At the r2SCAN meta-GGA level, NiRu2GeSi2 (P4/mmm) shows an average volume per atom of 12.4 Å3/atom. According to MACE-MPA-0 (machine-learned potential), CdPb4TeS4 (Immm) has an average volume per atom of 27.5 Å3/atom. At the r2SCAN meta-GGA level, PtZnCaGe2 (I-4m2) shows an average volume per atom of 18.6 Å3/atom. At the HSE12s level, Sc6As4TeS (C2/m) shows an average volume per atom of 20.7 Å3/atom. At the MACE-MPA-0 (machine-learned potential) level, Ca2CdAsBi (Cmc2_1) shows an average volume per atom of 28.6 Å3/atom. According to r2SCAN meta-GGA, Pd4AgAu3Zn2 (Amm2) has an average volume per atom of 15.5 Å3/atom. According to PET-OMat-S (machine-learned potential), Y2CsBr7 (Cmmm) has an average volume per atom of 37.2 Å3/atom. According to HSE06 hybrid DFT, AlSiP (Cm) has an average volume per atom of 20.5 Å3/atom. According to PBEsol+D3(BJ), Rb2GeClBr3 (Immm) has an average volume per atom of 32.4 Å3/atom. According to DFT (PBEsol), PtPd3Si4 (Pm) has an average volume per atom of 14.6 Å3/atom. At the SevenNet-0 (machine-learned potential) level, Bi5Y6Te (C2/m) shows an average volume per atom of 31.5 Å3/atom. According to DFT (PBEsol), Sr4CrMoO8 (Cmmm) (remark: doubtful) has an average volume per atom of 13.2 Å3/atom.